According to PBE, the (001) PbCl2-type BaI2 surface (21.7 Å thick film) has a mean distance to the nearest neighbour of 3.508 Å, a distance between the film's outermost nuclei of 20.45 Å and a shortest distance between two atoms of 3.433 Å.
According to PBEsol, the (010) V2SbTeS surface in P2_1/m (8.3 Å thick film) has a mean distance to the nearest neighbour of 2.405 Å, a distance between the film's outermost nuclei of 7.448 Å and a shortest distance between two atoms of 2.219 Å.